First-principles data

HSE06 gives MoTiZnO6 (Pbcn) a formation energy from the elements of -2.23 eV atom⁻¹.